DFT results

[DFT-PBEsol] low-cristobalite SiO2(101) (single-silanol coverage: 4.9 nm⁻²), band of the antisymmetric deformation of CH3 bonded to C (4 modes per cell) at the reacting site after the step O-H* + Ru(EtCp)(dmpd) → O-Ru(dmpd)* + EtCpH (dmpd = 2,4-dimethylpentadienyl), 1.6 nm² surface cell (remark: not checked against measurements; the product may have lower forms; rough, from few k-points): infrared intensity (per cell, summed over both in-plane directions) = 35 km/mol